First-principles data

Within HSE03, Nb$_4$AsP$_3$ [Cm, No. 8] is found to have a density of states within about 0.4 eV of the Fermi energy of 0.176 states/eV per atom.

ZnMgO$_2$ [Cmmm, No. 65] (-0.5% biaxial strain parallel to (001)) was studied in PBEsol, where its cell volume per atom equals 12 A^3/atom.